Formula; Space group; Theory; Result
Sr6CuRu2O12; C2/m, monoclinic; r2SCAN; elastic stiffness C46 0.1 GPa
Sr3MgCoO6; C2/c, monoclinic; r2SCAN+U; "elastic stiffness C44 64.6 GPa; elastic stiffness C55 95.5 GPa; elastic stiffness C66 62.9 GPa; elastic stiffness C15 23.6 GPa; elastic stiffness C25 -14.0 GPa; elastic stiffness C35 -2.8 GPa"
CuCrHfS4; Cm; r2SCAN; "elastic stiffness C11 111 GPa; elastic stiffness C12 34.5 GPa; elastic stiffness C13 36.1 GPa; elastic stiffness C22 150 GPa; elastic stiffness C23 35.6 GPa; elastic stiffness C33 127 GPa"
Sr2Mg5As3N2; I4/mmm; r2SCAN; "elastic stiffness C11 134 GPa; elastic stiffness C12 55.7 GPa; elastic stiffness C13 31.4 GPa; elastic stiffness C33 114 GPa; elastic stiffness C44 41.3 GPa; elastic stiffness C66 70.8 GPa"
hafnium pentatelluride (HfTe5); Cm, monoclinic; r2SCAN+rVV10; "elastic stiffness C44 11.6 GPa; elastic stiffness C55 4.8 GPa; elastic stiffness C66 28.2 GPa; elastic stiffness C15 1.4 GPa; elastic stiffness C25 0.1 GPa; elastic stiffness C35 1.0 GPa"
Y3Ag3Bi4; I-43d, cubic; r2SCAN+rVV10; "elastic stiffness C11 113 GPa; elastic stiffness C12 49.7 GPa; elastic stiffness C44 37.0 GPa"
C12H12CoN10O10S2; P-1, triclinic; r2SCAN+rVV10; "elastic stiffness C11 17.8 GPa; elastic stiffness C12 18.4 GPa; elastic stiffness C13 12.8 GPa; elastic stiffness C22 42.3 GPa; elastic stiffness C23 13.9 GPa; elastic stiffness C33 30.2 GPa"
Sr2CuZnGa2; Ibam, orthorhombic; r2SCAN; "elastic stiffness C11 74.2 GPa; elastic stiffness C12 27.7 GPa; elastic stiffness C13 30.6 GPa; elastic stiffness C22 53.2 GPa; elastic stiffness C23 27.3 GPa; elastic stiffness C33 77.0 GPa"